formula, functional, remark, "formation energy relative to Ru(s), CH4(g), H2O(g) and H2(g) [eV]"
Ru(CO) on Ru(10-11), optB88-vdW//rev-vdW-DF2, the same calculation in rev-vdW-DF2 missed its lab check, 1.41